First-principles data

NbCoNiAl [F-43m, cubic], at 1.5 GPa; DFT-r2SCAN; atomic volume 13.1 Å³ per atom
Rb2K2SeS [Pmn2_1, orthorhombic]; mBEEF; atomic volume 35.2 Å³ per atom